[DFT-r2SCAN] HgTe [F-43m], +2% uniaxial strain along [111], other dimensions held: lowest optical phonon at the zone centre (negative if imaginary) = 93.80 cm⁻¹
[DFT-PBEsol] As2O2S [C2/c]: lowest optical phonon at the zone centre (negative if imaginary) = 53.63 cm⁻¹, mean electronic relative permittivity = 6.335, long-wavelength refractive index (mean over directions) = 2.517